Q: What does DFT-HSE06 give for a D023 MgAg3(100) slab (6.1 Å thin film)?
A: The computed energy gap is 0.0 eV.

Q: What does HSE12 give for BaIrAs2 (space group Cmcm)?
A: The computed energy gap is 0.0 eV.

Task: estimate the r2SCAN+D3(BJ) result for a La4Ir2Rh(110) slab (space group C2/m, no. 12) (12.2 Å thin film).
Answer: computed energy gap 0.0 eV

Q: What does OFR2 give for a 2D sheet of Ta5Se2 (space group I4/mmm, no. 139) (2-layer stack)?
A: The computed energy gap is 0.0 eV.